Within DD-r²SCANH with spin-orbit coupling, corundum-type rhodium(III) oxide is found to have an offset of the lowest direct gap above the band gap computed with DD-r²SCANH of 0.19 eV.
Within DD-r²SCANH with spin-orbit coupling, monoclinic ZrTiN₂Cl₂ (P2₁/m) is found to have an offset of the lowest direct gap above the band gap computed with DD-r²SCANH of 0.00 eV.
Cu2MoSe4 (I-42m) was studied in DD-r²SCANH with spin-orbit coupling, where its offset of the lowest direct gap above the band gap computed with DD-r²SCANH equals 0.25 eV.
hexagonal YI₃ (yttrium iodide) (P6₃/mmc) was studied in DD-r²SCANH with spin-orbit coupling, where its offset of the lowest direct gap above the band gap computed with DD-r²SCANH equals 0.00 eV.
Within DD-r²SCANH with spin-orbit coupling, rhombohedral Na₃CuC₄ (R-3m) is found to have an offset of the lowest direct gap above the band gap computed with DD-r²SCANH of 0.18 eV.
rhombohedral Pb₂ZnWO₆ (lead zinc tungstate) (R-3) was studied in DD-r²SCANH with spin-orbit coupling, where its offset of the lowest direct gap above the band gap computed with DD-r²SCANH equals 0.32 eV.
orthorhombic Ba₂SrPb₂O₇ (Pca2₁) was studied in DD-r²SCANH with spin-orbit coupling, where its offset of the lowest direct gap above the band gap computed with DD-r²SCANH equals 0.00 eV.
tetragonal LiCuO (I4/mmm) was studied in DD-r²SCANH with spin-orbit coupling, where its offset of the lowest direct gap above the band gap computed with DD-r²SCANH equals 0.62 eV.
Within DD-r²SCANH with spin-orbit coupling, roquesite (copper indium sulfide) is found to have an offset of the lowest direct gap above the band gap computed with DD-r²SCANH of 0.00 eV.
rhombohedral RbYO₂ (R-3m) was studied in DD-r²SCANH with spin-orbit coupling, where its offset of the lowest direct gap above the band gap computed with DD-r²SCANH equals 0.19 eV.
Within DD-r²SCANH with spin-orbit coupling, Ba2HfO4 (I4/mmm) is found to have an offset of the lowest direct gap above the band gap computed with DD-r²SCANH of 0.14 eV.
Within DD-r²SCANH, orthorhombic Mg₂P₂O₇·2H₂O (Imm2) is found to have an offset of the lowest direct gap above the band gap computed with DD-r²SCANH of 0.17 eV.
Ga2Al4O9 (C2/m) was studied in DD-r²SCANH with spin-orbit coupling, where its offset of the lowest direct gap above the band gap computed with DD-r²SCANH equals 0.10 eV.
Within DD-r²SCANH, ferroelectric KDP (potassium dihydrogen phosphate) is found to have an offset of the lowest direct gap above the band gap computed with DD-r²SCANH of 0.02 eV.
orthorhombic La₂MgO₄ (Cmce) was studied in DD-r²SCANH with spin-orbit coupling, where its offset of the lowest direct gap above the band gap computed with DD-r²SCANH equals 0.00 eV.
Within DD-r²SCANH with spin-orbit coupling, orthorhombic Cs₂RbCl₃ (Cmmm) is found to have an offset of the lowest direct gap above the band gap computed with DD-r²SCANH of 0.00 eV.